Computed values

When rhombohedral Ho6NpO12 (space group R-3) is calculated with r²SCAN, the net moment without 4f moments is 1 μB per formula unit and the magnetisation without 4f moments is 0.045 T. When rhombohedral Mg2AlVO6 (space group R3) is calculated with r²SCAN, the calculated least direct gap is 2.40 eV. We ran r2SCAN shifted to the HSE06 gap on LiNd2IrO6 (space group P21/c) and found that its refractive index at long wavelengths is 2.54, its electronic permittivity is 6.44, its refractive index at 589 nm is 2.44, its birefringence at long wavelengths is 0.212, its birefringence at 589 nm is 0.763 and its onset of direct absorption at 1 per μm is 1.61 eV. When RhZn (space group Pm-3m) is calculated with r²SCAN, the mean Bader charge (Rh) is -0.47 e and the mean Bader charge (Zn) is 0.47 e.